| Compound | Case | Theory | Remark | Reactant complex energy with respect to the isolated molecule and the empty glass [eV] |
|---|---|---|---|---|
| a-SiO2 (1 OH per 6 Si, Si36O75H6 supercell) | reaction Si-OH + H2S → Si-SH + H2O of one molecule with one Si-OH bond, scission of one typical 1.62 Å bond, first shell of attacked Si: 4 O, of departing O: 1 H + 1 Si, O-centered angle involving this bond 114° | rev-vdW-DF2 on r2SCAN+rVV10 geometries | not checked against measurements; the glass is a bond-switching model | -0.47 |
| a-HfO2 | reaction Hf-O + H2S → Hf-SH + H-O of one molecule with one Hf-O bond, scission of a representative 2.01 Å bond, with 5 O around the attacked hafnium and 3 Hf around the leaving oxygen, whose other bonds lie 104° and 137° from it | r2SCAN+rVV10 | not checked against measurements; a learned potential made the glass; other bonds change too; the search is unsure in glasses with a metal | 4.65 |
| a-Ta2O5 | reaction Ta-O + H2S → Ta-SH + H-O of one molecule with one Ta-O bond, one bond selected for low E_TS, r = 1.84 Å, CN(attacked Ta) = 6 O, CN(leaving O) = 2 Ta, θ(Ta–O–Ta) = 141° | r2SCAN+rVV10 | not checked against measurements; a learned potential made the glass; other bonds change too; the search is unsure in glasses with a metal | -0.02 |
| amorphous MgSiO3 | reaction Mg-O + H2 → Mg-H + H-O of one molecule with one Mg-O bond, at one 1.91 Å bond picked for a low transition state, with the attacked Mg bonded to 5 O, and the leaving O to 1 Si and 2 Mg at angles of 88° and 170° to the bond | r2SCAN on r2SCAN+rVV10 geometries | not checked against measurements; a learned potential made the glass; other bonds change too; the search is unsure in glasses with a metal | 0.01 |
| a-Hf2Si2O5N2 | reaction Si-O + HBr → Si-Br + H-O of one molecule with one Si-O bond, at one Si–O–Si linkage of 176°, 1.61 Å breaking bond selected for a low-energy saddle point, target Si bonded to 3 O and 1 N, leaving O to 2 Si | r2SCAN on r2SCAN+rVV10 geometries | not checked against measurements; a learned potential made the glass; other bonds change too; the search is unsure in glasses with a metal | 0.95 |
| a-GeS2 | reaction S-S + NH3 → S-NH2 + H-S of one molecule with one S-S bond, bond length 2.02 Å at one typical site, S under attack bonded to 1 S and 1 Ge, leaving S to 1 S and 1 Ge, inclined 105° to the bond | PBE0-D3(BJ) on r2SCAN+rVV10 geometries | not checked against measurements; a learned potential made the glass | -0.35 |
| amorphous SiOC (9 at.% C, no H, modeled as Si42C10O64) | reaction Si-O + HBr → Si-Br + H-O of one molecule with one Si-O bond, at one Si–O–Si linkage of 92°, 1.65 Å breaking bond selected for a low-energy saddle point, target Si bonded to 3 O and 1 C, leaving O to 2 Si | r2SCAN+rVV10 | not checked against measurements; the glass is a bond-switching model | -0.54 |
| a-WO3 | reaction W-O + NH3 → W-NH2 + H-O of one molecule with one W-O bond, at a typical 1.7 Å W–O bond, attacked W bonded to 5 O, leaving O bonded to 1 W | r2SCAN+rVV10 | not checked against measurements; a learned potential made the glass; its cells are open ones, with large voids; the search is unsure in glasses with a metal | -1.29 |
| a-InGaZnO4 | reaction Ga-O + CH3OH → Ga-OCH3 + H-O of one molecule with one Ga-O bond, one scissile bond of 1.84 Å chosen for a low-energy product, 4 O around the attacked Ga, 2 Ga and 1 Zn around the leaving O at 111° and 123° to the scissile bond | PBE0-D3(BJ) on r2SCAN+rVV10 geometries | not checked against measurements; a learned potential made the glass; other bonds change too; the search is unsure in glasses with a metal | 0.49 |
| methyl-terminated OSG (SiCOH) with Me/Si ≈ 0.33 (Si30C10O55H30 cell) | reaction Si-CH3 + HBr → Si-Br + CH4 of one molecule with one Si-CH3 bond, representative scissile bond of 1.83 Å, attacked Si center bearing 3 O and 1 C, departing C bearing 3 H and 1 Si, angled 110°, 110° and 112° from that bond | r2SCAN+rVV10 | not checked against measurements; the glass is a bond-switching model | 0.06 |
| amorphous SiO2 of ordinary density, built by bond switching | reaction Si-O + HBr → Si-Br + H-O of one molecule with one Si-O bond, at one 1.63 Å bond picked for a low product, with the attacked Si bonded to 4 O, and the leaving O to 2 Si at an angle of 133° to the bond | PBE0-D3(BJ) on r2SCAN+rVV10 geometries | not checked against measurements; the glass is a bond-switching model | -0.50 |
| a-GeSe2 | reaction Se-Se + H2 → Se-H + H-Se of one molecule with one Se-Se bond, bond length 2.35 Å at one typical site, Se under attack bonded to 1 Se and 1 Ge, leaving Se to 1 Se and 1 Ge, inclined 94° to the bond | rev-vdW-DF2 on r2SCAN+rVV10 geometries | not checked against measurements; a learned potential made the glass | -0.13 |
| a-La2Si2O7 | reaction Si-O + H2 → Si-H + H-O of one molecule with one Si-O bond, at one typical 1.61 Å bond of the attacked SiO4 unit, leaving O shared by 1 Si and 2 La, its other bonds at 100° and 143° to this one | rev-vdW-DF2 on r2SCAN+rVV10 geometries | not checked against measurements; a learned potential made the glass; the search is unsure in glasses with a metal | 0.78 |
| B- and P-doped silica glass with B:P:Si = 3:2:14 (simulated as Si28B6P4O75) | reaction P-O + H2S → P-SH + H-O of one molecule with one P-O bond, at one 1.58 Å bond of the attacked PO4 unit, selected for low transition-state energy, the leaving O bridging 1 P and 1 Si at an angle of 131° | PBE0-D3(BJ) on r2SCAN+rVV10 geometries | not checked against measurements; the glass is a bond-switching model | -0.51 |
| a-ZnSnO3 | reaction Zn-O + H2 → Zn-H + H-O of one molecule with one Zn-O bond, one typical site: 1.99 Å bond, attacked Zn with 4 O neighbors, leaving O with 4 Zn neighbors, angles to the bond 90°, 109° and 113° | r2SCAN+rVV10 | not checked against measurements; a learned potential made the glass; the search is unsure in glasses with a metal | 1.15 |
| a-Si:H supercell of composition H12Si108 (hydrogen atomic fraction 10%) | reaction Si-H + CH3OH → Si-OCH3 + H2 of one molecule with one Si-H bond, one bond, 1.5 Å, low-TS site, attacked Si: H 1.50 Å, Si 2.32 Å, Si 2.36 Å, Si 2.37 Å, leaving H: 1 Si | rev-vdW-DF2 on r2SCAN+rVV10 geometries | not checked against measurements; a learned potential made the glass; other bonds change too; some cells of the glass have a lower form | -0.27 |